compound & functional & E − E_initial [eV] \\
\hline
Si: the Si(001) surface with 1 Ge, 4 O and 1 H added, and 1 Si removed, structure b8ce52 & PBEsol & -5.08 \\